Simulation summary

rhombohedral BaTiO3, K replacing Ba, -1% biaxial strain in the (0001) plane, 1/7 doping / GGA-PBE / substitution energy E_sub 4.1 eV
InGa3Se3S (#156), Sn replacing In, +2% biaxial strain in the (0001) plane (indexed on the ordered cell), 1 in 4 / revPBE+D3(BJ) (remark: doubtful: it includes the strain energy of another functional's geometry) / substitution energy E_sub 1.0 eV
PtNiAl3 (#156), Mn replacing Ni, on 1 of 6 sublattice sites / SevenNet-0 (machine-learned potential) / substitution energy E_sub 1.0 eV
HfTiSbP (#186), As replacing P, on 1 of 8 sublattice sites / GGA-PBE / substitution energy E_sub 0.8 eV